Calculated properties

Q: What does r2SCAN meta-GGA give for monoclinic VLaO₄?
A: The heat capacity per unit mass at 300 K is 0.449 J/(g K).

Task: estimate the r2SCAN+rVV10 result for ordered ZnTe₀.₅Se₀.₅ (space group P4̄m2).
Answer: heat capacity per unit mass at 300 K 0.285 J/(g K)